At the SevenNet-0 (machine-learned potential) level, a neutral Ni-on-Sb antisite (4-fold site) in La2PdNi4Sb3 (space group P-4m2) (30-atom cell, from the pure elements) shows an energy of formation of 2.39 eV. At the hybrid DFT (HSE06) level, a neutral Co-on-Au antisite (next to 7 Al) in CoAu3Al6 (space group P3m1) (40-atom cell, from the pure elements) (remark: doubtful: it includes the strain energy of another functional's geometry) shows an energy of formation of -0.30 eV. According to HSE06+D3(BJ), a neutral Sn vacancy (next to 3 S and 3 Se) in Hf2Sn2S7Se (space group P3m1) (36-atom cell, from the pure elements) (remark: doubtful: it includes the strain energy of another functional's geometry) has an energy of formation of 3.21 eV. At the hybrid DFT (HSE06) level, a neutral Li interstitial in Cd6HgSe7 (space group R3m) (42-atom cell, from the pure elements) (remark: doubtful: it includes the strain energy of another functional's geometry) shows an energy of formation of -0.48 eV.